| crystal | space group | case | theory | remark | result |
|---|---|---|---|---|---|
| Cd2ZnSeTe2 | Imm2, #44 | - | Stillinger-Weber (force field) | - | lowest q = 0 optical phonon frequency ν_opt (minus sign if imaginary) 65.75 cm^-1 |
| SnGeO4 | Cmmm, #65 | - | GGA-PBEsol | - | compression modulus 184 GPa |
| BVS4 (100) surface | I-4, #82 | film thickness 10.1 Å | GGA-PBEsol | - | surface energy 0.3 J m-2 |
| TaS2 | R-3m | sheet, 3 layers | PBE+D3(BJ) | - | mean nearest-neighbour distance 2.469 Å; thickness excluding van der Waals radii 15.01 Å; average spacing between neighboring layers 5.958 Å |
| In4PN3 | P-43m, #215 | - | GGA-PBE | - | V/N 18 A^3/atom |
| K2PtCl6-type rubidium hexachlorotitanate | - | Sb_Ti center, site fraction 1/4 | WC | - | M_tot per cell 1 Bohr magnetons; maximum local spin moment 0.181 Bohr magnetons |
| SnSeS (110) surface | Imma, #74 | film thickness 13.3 Å | HSE06@PBE | - | valence band maximum below the vacuum level 6.4 eV |
| WMoN2 | Imm2 | (100) surface, 8.5 Å film | GGA-PBE | - | DOS near EF (about ±0.2 eV) 0.550 states/eV per atom |
| GeSi3 | C2/m | - | r²SCAN | - | Debye temperature from elastic constants 548.8 K |
| In2Ga2AlSb3As2 | Cm, #8 | - | GGA-PBE | - | E_f -0.2 eV/atom |
| WMoS2Te2 | P-6m2 | under -1.6% of biaxial strain in the (0001) plane (on the ordered crystal's own axes) | rVV10 | - | lattice parameter a 3.344 Å; lattice constant c 13.44 Å |
| TaWMo2P4 | Cm, #8 | neutral P_i center, supercell size: 24 atoms | revTPSS | - | DOS near EF (about ±0.4 eV) 0.460 states/eV per atom |
| Mg3RuC4 (100) surface | Immm, #71 | film thickness 3.4 Å | GGA-PBEsol | doubtful | DOS near EF (about ±0.2 eV) 0.356 states/eV per atom |
| HfZrS4 | - | 2D sheet | optB88-vdW | - | electron affinity (EA) 5.4 eV |
| PdPt2Ni (110) surface | Pmmm, #47 | film thickness 8.9 Å | WC | - | DOS near EF (about ±0.2 eV) 1.732 states/eV per atom; spin polarisation in the vicinity of the Fermi level -38.03 %; maximum local spin moment 0.893 Bohr magnetons |
| ZrSSe | P-3m1, #164 | 2D sheet, 4 layers thick | rev-vdW-DF2 | - | cleavage energy 0.3 J m-2 |